{"compound": "monoclinic ordered Ta0.5Nb0.5NiAl2", "space_group": "Cm, No. 8", "system": "(010) face, 7.5 Å thin film", "method": "hybrid DFT (HSE06)", "remark": "doubtful: it includes the strain energy of another functional's geometry", "surface energy per unit area [J m⁻²]": 1.90}
{"compound": "monoclinic Ge4Ti3Zr2", "space_group": "P21/c, No. 14", "system": "(010) face, 6.9 Å thin film", "method": "PET-OMat-S (machine-learned potential)", "surface energy per unit area [J m⁻²]": 1.93}
{"compound": "IrIn3", "space_group": "Cmcm", "system": "(001) surface, 8.7 Å film", "method": "optPBE-vdW", "remark": "doubtful: it includes the strain energy of another functional's geometry", "surface energy per unit area [J m⁻²]": 0.76}
{"compound": "cubic GeNb4Se8", "space_group": "F-43m, No. 216", "system": "(001) face, 5.2 Å thin film", "method": "DFT-PBEsol", "surface energy per unit area [J m⁻²]": 0.43}
{"compound": "LaPd2GeSb", "space_group": "P4/nmm", "system": "(110) surface, 4.5 Å film", "method": "mBEEF", "remark": "doubtful: it includes the strain energy of another functional's geometry", "surface energy per unit area [J m⁻²]": 0.97}
{"compound": "orthorhombic FeZn2", "space_group": "Cmcm, No. 63", "system": "(001) face, 8.4 Å thin film", "method": "DFT-PBEsol", "surface energy per unit area [J m⁻²]": 1.46}
{"compound": "monoclinic ordered TlBr0.8I0.2", "space_group": "C2/m, No. 12", "system": "(100) face, 20.3 Å thin film", "method": "MACE-MPA-0 (machine-learned potential)", "surface energy per unit area [J m⁻²]": 0.16}
{"compound": "Sr3In4Ge2", "space_group": "C2/m", "system": "(110) surface, 8.6 Å film", "method": "PET-OMat-S (machine-learned potential)", "surface energy per unit area [J m⁻²]": 0.51}
{"compound": "YScPd4Sn2", "space_group": "R-3m", "system": "(11-20) surface, 11.6 Å film", "method": "hybrid DFT (HSE06)", "remark": "doubtful: it includes the strain energy of another functional's geometry", "surface energy per unit area [J m⁻²]": 1.17}
{"compound": "monoclinic barium titanium oxide", "space_group": "C2/c, No. 15", "system": "(110) face, 15.1 Å thin film", "method": "r²SCAN+D3(BJ)-ATM", "surface energy per unit area [J m⁻²]": 0.59}
{"compound": "MnFe2Ni3", "space_group": "P4/mmm", "system": "(101) surface, 4.8 Å film", "method": "hybrid DFT (HSE06)", "remark": "doubtful: it includes the strain energy of another functional's geometry", "surface energy per unit area [J m⁻²]": 1.83}
{"compound": "tetragonal AuCu2Zn", "space_group": "I-4m2, No. 119", "system": "(100) face, 5.6 Å thin film", "method": "hybrid DFT (HSE06)", "remark": "doubtful: it includes the strain energy of another functional's geometry", "surface energy per unit area [J m⁻²]": 1.21}
{"compound": "trigonal Ge2LaMgPd2", "space_group": "P-3m1, No. 164", "system": "(10-10) face, 11.2 Å thin film", "method": "DFT-PBEsol", "surface energy per unit area [J m⁻²]": 1.55}
{"compound": "cubic MnRuSnTi", "space_group": "F-43m, No. 216", "system": "(110) face, 8.7 Å thin film", "method": "MACE-MPA-0 (machine-learned potential)", "surface energy per unit area [J m⁻²]": 1.64}
{"compound": "tetragonal Ba6CaMg", "space_group": "I4/mmm, No. 139", "system": "(100) face, 6.4 Å thin film", "method": "MACE-MPA-0 (machine-learned potential)", "surface energy per unit area [J m⁻²]": 0.26}
{"compound": "tetragonal Ag2BaIn2", "space_group": "P4/nmm, No. 129", "system": "(100) face, 4.8 Å thin film", "method": "DFT-PBEsol", "remark": "doubtful: the cells may differ in a second way, such as a distortion that only some of them made, so their differences needn't come from the stated change", "surface energy per unit area [J m⁻²]": 0.71}
{"compound": "tetragonal Ag3Cu2", "space_group": "P4mm, No. 99", "system": "(110) face, 8.1 Å thin film", "method": "DFT (LDA)", "remark": "doubtful: it includes the strain energy of another functional's geometry", "surface energy per unit area [J m⁻²]": 1.43}
{"compound": "cubic IrLa2Pd", "space_group": "Fm-3m, No. 225", "system": "(110) face, 10.1 Å thin film", "method": "rev-vdW-DF2", "remark": "doubtful: it includes the strain energy of another functional's geometry", "surface energy per unit area [J m⁻²]": 0.98}
{"compound": "cubic MnTa", "space_group": "Pm-3m, No. 221", "system": "(110) face, 12.8 Å thin film", "method": "optPBE-vdW", "remark": "doubtful: it includes the strain energy of another functional's geometry", "surface energy per unit area [J m⁻²]": 3.02}
{"compound": "tetragonal Al5Co4Ta", "space_group": "P4/mmm, No. 123", "system": "(110) face, 8.0 Å thin film", "method": "WC", "remark": "doubtful: it includes the strain energy of another functional's geometry", "surface energy per unit area [J m⁻²]": 2.44}
{"compound": "tetragonal vanadium digermanide", "space_group": "I4/mmm, No. 139", "system": "(100) face, 4.9 Å thin film", "method": "WC", "remark": "doubtful: it includes the strain energy of another functional's geometry", "surface energy per unit area [J m⁻²]": 1.78}
{"compound": "trigonal Ba2Ca7", "space_group": "P-31m, No. 162", "system": "(10-10) face, 11.9 Å thin film", "method": "optB88-vdW", "surface energy per unit area [J m⁻²]": 0.72}
{"compound": "Hf2Pt3", "space_group": "I4/mmm", "system": "(001) surface, 7.3 Å film", "method": "N12", "remark": "doubtful: it includes the strain energy of another functional's geometry", "surface energy per unit area [J m⁻²]": 2.15}
{"compound": "trigonal AlNi4ZnZr2", "space_group": "P-3m1, No. 164", "system": "(11-20) face, 10.1 Å thin film", "method": "SevenNet-l3i5 (machine-learned potential)", "surface energy per unit area [J m⁻²]": 1.44}
{"compound": "orthorhombic CaLa3Pt2", "space_group": "Pmc21, No. 26", "system": "(110) face, 4.3 Å thin film", "method": "hybrid DFT (HSE06)", "remark": "doubtful: it includes the strain energy of another functional's geometry", "surface energy per unit area [J m⁻²]": 0.66}
{"compound": "monoclinic Pd8SbZn2", "space_group": "C2/m, No. 12", "system": "(110) face, 7.7 Å thin film", "method": "DFT-PBEsol", "surface energy per unit area [J m⁻²]": 1.70}
{"compound": "Mg2Pb2SnS5", "space_group": "R-3m", "system": "(11-20) surface, 7.9 Å film", "method": "MACE-MPA-0 (machine-learned potential)", "surface energy per unit area [J m⁻²]": 0.18}
{"compound": "tetragonal MoPdV2", "space_group": "P4/mmm, No. 123", "system": "(110) face, 10.8 Å thin film", "method": "hybrid DFT (HSE06)", "remark": "doubtful: it includes the strain energy of another functional's geometry", "surface energy per unit area [J m⁻²]": 2.20}
{"compound": "tetragonal AuZr8", "space_group": "I4/mmm, No. 139", "system": "(100) face, 4.8 Å thin film", "method": "DFT-PBEsol", "surface energy per unit area [J m⁻²]": 1.90}
{"compound": "orthorhombic AuGa2SnSr", "space_group": "Imm2, No. 44", "system": "(100) face, 8.7 Å thin film", "method": "mBEEF", "remark": "doubtful: it includes the strain energy of another functional's geometry", "surface energy per unit area [J m⁻²]": 0.75}
{"compound": "hexagonal C2PSnTa4", "space_group": "P-6m2, No. 187", "system": "(11-20) face, 6.5 Å thin film", "method": "hybrid DFT (HSE06)", "remark": "doubtful: it includes the strain energy of another functional's geometry", "surface energy per unit area [J m⁻²]": 2.45}
{"compound": "Li2HCl", "space_group": "R-3m", "system": "(11-20) surface, 5.0 Å film", "method": "DFT (r2SCAN)", "surface energy per unit area [J m⁻²]": 0.43}